SrMgGe [Pnma], electrons
functional: r2SCAN with spin–orbit coupling
remark: The undoped crystal's own electrons and holes change the coefficient by 10 μV/K or more up to 10¹⁹ per cm³ at 600 K and up to 10²⁰ at 900 K, and the second set's often at heavier doping and lower temperature too. Those values hang on the gap, and on giving electrons and holes the same relaxation time. r2SCAN usually makes a gap too narrow. HSE06 gives these bands a gap of 0.35 eV
(PF/τ)_max (300 K): 16 ×10¹⁰ W/(m K² s)
(PF/τ)_max (600 K): 49 ×10¹⁰ W/(m K² s)
(PF/τ)_max (900 K): 78 ×10¹⁰ W/(m K² s)

tetragonal Cu1 P1 Zr4 [P4/mcc, tetragonal]
functional: r2SCAN
electrical resistivity at 300 K: 65.0 μΩ cm